rev-vdW-DF2 gives COOH on Al-terminated RuAl(100) a d$_{min}$(O–Al), adsorbate O to surface Al of 1.95 Å, a d$_{min}$(C–Al), adsorbate C to surface Al of 2.08 Å, a maximum O–C bond distance in the adsorbate of 1.34 Å and an O-H bond length of the adsorbed species of 0.99 Å.
CCSD(T)//PBE0-D3(BJ) gives the gas-phase reaction [La(NCO)3]2 → 2 La(NCO)3 (remark: not checked against measurements; the dimer is a loose pair) an enthalpy change of dissociation at 298 K of 318.8 kJ/mol.
CCSD(T)//PBE0-D3(BJ) gives the gas-phase reaction TaI5 + H2S → TaI4(SH) + HI (remark: not checked against measurements; the barrier from the reactants' complex may be much higher) a Δ‡H (one step, 298 K, from separated reactants) of 23.5 kJ/mol.
LAK on r2SCAN geometries predicts that a Ga atom (bonded to 4 O; 3.26 Å from the defect) at an O vacancy (charge +2; the missing O was bonded to 2 Ga and 1 Zn; nearest metals Ga at 2.2 Å, Zn at 2.3 Å, Ga at 2.6 Å, Zn at 3.0 Å and Ga at 3.3 Å) in underdense amorphous InGaZnO$_{4}$ of density 5.24 g/cm³ (remark: such values missed their lab check; a learned potential made the glass; the structure isn't a minimum in HSE06; includes a lasting rearrangement of the glass) has a quadrupole interaction constant C_Q of the ⁷¹Ga nucleus of 12.0 MHz.
ωB97X-D3(BJ) gives gaseous InH2(OSiMe3)⁺ (doublet, cation of: dihydrido(trimethylsiloxo)indium) an indium–hydrogen distance (centre to ligand) of 1.683 Å, an internuclear separation R(In–O) of 2.070 Å, a H–In–H angle of 149 deg and an angle subtended at In by H and O of 105 deg.
PBEsol + Boltzmann transport predicts that C40 NbSi$_{2}$ in P6$_{2}$22 (remark: the same calculation in r2SCAN missed its lab check) has a phonon-limited electrical resistivity along a at 673 K of 104 uOhm cm, a ρ$_{ph}$ along the c axis at 673 K of 56.7 uOhm cm and a ρ$_{ph}$,avg at 673 K (average over directions) of 81.5 uOhm cm.
transition-state theory on r2SCAN+rVV10 predicts that tetrakis(dimethylamido)hafnium adsorbed on TiN(111) + 1 ML O (next-layer N sites) + 1/3 ML H (on O) (slab cell with a surface area of 0.93 nm²) (remark: not checked against measurements; a lower, reacted state exists) has an Arrhenius E$_{a}$ for molecular desorption at 250 °C of 0.55 eV, a log₁₀ of the Arrhenius prefactor for desorption of the intact molecule, in s⁻¹, at 250 °C of 18.2, a log10 of the rate coefficient for molecular desorption in s⁻¹ at 150 °C of 11.6 and a log10 of the rate coefficient for molecular desorption in s⁻¹ at 250 °C of 12.9.
transition-state theory on rev-vdW-DF2//r2SCAN+rVV10 predicts that MoCl5 adsorbed on a full inhibitor layer of 3-hexyne (bound by hexyne → C6H9* + ½ H2; 3.4 per nm²), less one molecule per cell, on W (110), bare (at a gas pressure of 10 Pa, in a 1.48 nm² simulation cell) (remark: not checked against measurements; with estimated vibrations) has a log10 of the fractional coverage of physisorbed or chemisorbed intact molecules in equilibrium with the gas at 400 °C, not counting reactions of 0.0.
ωB97M-V//ωB97X-D3(BJ) gives the dissociative attachment of a free electron to MoCl$_{2}$Br (gas phase, products MoCl$_{2}$⁻ and Br) (remark: not checked against measurements) a thermochemical onset at 0 K of 0.87 eV.
r2SCAN+rVV10 gives the etch step (*O)3Si(NH2) + HF(g) → (*O)2SiF(NH2) + *OH (HF breaking the Si-O back bond) on α-cristobalite SiO2(101) with 4.9 single silanols per nm² (1.63 nm² cell) (remark: charges from the smooth valence density) a transition-state Bader charge q of the reacting silicon atom of 3.21 e, a transition-state Bader charge q of the reacting oxygen atom of -1.56 e, a transition-state Bader charge q of the reacting fluorine atom of -0.81 e and a transition-state Bader charge q of the reacting hydrogen atom of 0.70 e.
r2SCAN-D4//ωB97X-D3(BJ) gives the gas-phase dissociation SiBr(OMe)2 → Si(OMe)2 + Br (remark: not checked against measurements) a dissociation energy at 0 K of 2.39 eV.
r2SCAN+rVV10 with HSE06 band edges predicts that the phosphorus interstitial (P$_\text{i}$) in α-SnO (remark: a further charge may be stable; a lower state may be missing; this method missed its lab check) has a highest stable charge state of 0.00 e and a lowest stable defect charge state of -1 e.
HSE06 on r2SCAN geometries gives an O atom (bonded to 3 In and 1 Ga; 3.76 Å from the defect) at interstitial H (charge -1; as a hydroxyl; nearest metals Ga at 2.6 Å, In at 2.6 Å, Ga at 2.6 Å, In at 2.7 Å and Ga at 3.1 Å) in In-Ga-Zn oxide (amorphous, 2:2:1 metal atomic ratio) (remark: such values missed their lab check; a learned potential made the glass; it may ionize in a larger cell; metals trap two of the electrons, and in HSE06 such forms are almost never as stable as charge +1) a ¹⁷O quadrupole coupling C_Q (eQV_zz/h) of 3.80 MHz.
optB88-vdW//rev-vdW-DF2 predicts that Ti(C$_{6}$H$_{6}$)$_{2}$ adsorbed on the Si-terminated C54-TiSi$_{2}$(111) surface precovered with 17.6 Si atoms/nm² (lateral cell area: 1.82 nm²) (remark: the same calculation in rev-vdW-DF2 missed its lab check on clean surfaces; the layer is metastable) has an energy of adsorption (negative = exothermic) of -1.41 eV and a ΔE$_{ads}$ relative to the clean surface (positive = weaker adsorption) of -0.25 eV.
rev-vdW-DF2 gives Ta(CH$_{3}$OH)(NH$_{2}$) adsorbed on the N-terminated (10$\bar{1}$1) surface of ε-TaN (remark: this method missed its lab check) a formation energy w.r.t. Ta(s) + CH$_{4}$(g) + H$_{2}$O(g) + NH$_{3}$(g) + H$_{2}$(g) of -0.72 eV.
r2SCAN+rVV10//rev-vdW-DF2 gives the reaction HCl* + O* → OH* + Cl* on Si-terminated MnP-type RhSi(011) (axes b < a < c) (remark: not checked against measurements) a reaction energy for separately adsorbed reactants and products of -2.62 eV.